Simulation summary

## freestanding ZrO2 membrane with (100) faces and 8 cation layers, derived from the tetragonal P42/nmc polymorph, orientation given for a 3.6 × 3.6 × 5.2 Å bulk cell, each surface with 3 NH in place of 3 O per 37 Å²
r2SCAN+rVV10 results
remark: not checked against measurements; it may have no barrier to the lower form; sensitive to the arrangement of H; only metastable; the k-mesh can miss a band edge
ionization energy of the surface with the higher vacuum level: 4.85 eV
ionisation potential referenced to the lower of the two faces' vacuum levels: 4.76 eV
χ (face with higher E_vac): 1.22 eV
electron affinity (EA) on the lower-vacuum-level side: 1.13 eV
calculated band-gap energy (counting any surface states): 3.63 eV

## freestanding Hf0.5Zr0.5O2 membrane with (-111) faces and 3 cation layers, derived from the monoclinic P21/c polymorph, alternating Hf/Zr planes, optimized in-plane lattice constants, areas from the as-cut cell, no adsorbates
HSE06 on r2SCAN+rVV10 geometries results
remark: this method missed its lab check; the k-mesh can miss a band edge
mean bulk-based ionization potential (IP) of the top and bottom surfaces: 7.90 eV

## freestanding (101)-oriented HfO2 thin film 8 cation layers thick, cut from the ferroelectric orthorhombic Pca2_1 phase, polar axis along c, 1×2 cell, F⁻ adsorption on the positive face and F-for-O substitution on the negative face, 3 of each per 73 Å² cell
one-shot HSE06 on r2SCAN+rVV10 orbitals and geometries results
remark: this method missed its lab check; the k-mesh can miss a band edge
ionisation energy from the bulk band edge (polarisation's positive face): 9.16 eV
ionisation energy from the bulk band edge (polarisation's negative face): 7.92 eV

## free-standing brookite TiO2(100) slab with 6 cation layers, indexed with a = 9.2 Å, b = 5.4 Å, c = 5.1 Å, coverage of 1 H2O per 28 Å² on each surface
r2SCAN+rVV10 results
remark: not checked against measurements; sensitive to the arrangement of H; the k-mesh can miss a band edge
two-surface average ionization energy (IE): 7.50 eV
mean electron affinity of the two faces: 4.79 eV
calculated band-gap energy (counting any surface states): 2.71 eV